DFT results

An O atom (bonded to 1 Ga and 2 Zn; 3.96 Å from the defect) at an O vacancy holding one H (charge +1; as H on metal; the missing O was bonded to 2 In and 2 Zn; nearest metals In at 2.0 Å, Zn at 2.2 Å, Zn at 2.2 Å, In at 2.6 Å and Zn at 3.2 Å) in InGaZnO$_4$ (amorphous) was studied in HSE06 on r²SCAN geometries (remark: such values missed their lab check; a learned potential made the glass), where its quadrupole coupling C_Q of ¹⁷O equals 3.26 MHz.